With RPBE, we obtain for LiAl2 intermetallic (Fm-3m) (on the lattice of AuAl2) an average DOS within approximately ±0.2 eV of the Fermi level of 0.401 states/eV per atom and a Fermi-surface average of v_F of 10.68 10⁵ m/s.
Calculations on FeNi3B2 (iron nickel boride) (Fmm2) with DFT-PBEsol (remark: not the ground state) yield an average DOS within approximately ±0.2 eV of the Fermi level of 0.788 states/eV per atom, a DOS spin polarization near E_F of -25.98 % and a max. atomic spin moment m_s of 1.629 μ_B.
Calculations on InBSb2 (P-4m2) (+2% biaxial strain in the (001) plane) with DFT-PBE (remark: doubtful) yield an average DOS within approximately ±0.2 eV of the Fermi level of 0.126 states/eV per atom.
With rev-vdW-DF2, we obtain for NbMoSe4 (P-6m2) (-3.6% biaxial strain in the (0001) plane) an average DOS within approximately ±0.2 eV of the Fermi level of 0.545 states/eV per atom, an elastic strain energy of 36.59 meV per atom and an average in-plane normal stress (+ tensile, − compressive) of -7.969 GPa.
With DFT (LDA), we obtain for TaNbMo2P4 (tantalum niobium molybdenum phosphide) (Amm2) an average DOS within approximately ±0.2 eV of the Fermi level of 0.469 states/eV per atom.
With DFT-PBE, we obtain for LaAgO3 (lanthanum silver oxide) (Pm-3m) (at 15 GPa) an average DOS within approximately ±0.2 eV of the Fermi level of 0.166 states/eV per atom.
With DFT (LDA), we obtain for V3Mn3Sn2 intermetallic (Pm) an average DOS within approximately ±0.2 eV of the Fermi level of 1.000 states/eV per atom, a DOS spin polarization near E_F of 5.69 % and a max. atomic spin moment m_s of 1.331 μ_B.
With MS2, we obtain for Zr2MoN3 (zirconium molybdenum nitride) (P-3m1) an average DOS within approximately ±0.2 eV of the Fermi level of 0.511 states/eV per atom.
With r2SCAN+rVV10, we obtain for rock-salt tin monophosphide (Fm-3m) an average DOS within approximately ±0.2 eV of the Fermi level of 0.314 states/eV per atom and a Fermi-surface average of v_F of 13.98 10⁵ m/s.
With DFT-PBE, we obtain for CoNiGeSi (P21) (+2.4% uniaxial strain along [100], other dimensions held) an average DOS within approximately ±0.2 eV of the Fermi level of 0.493 states/eV per atom, an elastic strain energy of 4.852 meV per atom and a uniaxial tensile stress (negative in compression) of 5.189 GPa.
Calculations on Mo3Al5 intermetallic (P4/mmm) (+1.5% shear strain between [110] and [001]) with DFT-PBE yield an average DOS within approximately ±0.2 eV of the Fermi level of 0.707 states/eV per atom, an elastic strain energy of 0.858 meV per atom and a τ of 1.191 GPa.
With DFT-PBEsol, we obtain for HfNi2Si2 (I4/mmm) (at 9 GPa) an average DOS within approximately ±0.2 eV of the Fermi level of 0.520 states/eV per atom.